Calculated properties

We ran r²SCAN on MoZn3N4 (P2_1) and found that its hole mass (harmonic mean over directions) is 0.815 m_e and its energy relative to the Pmn21 order is 158.4 meV/atom.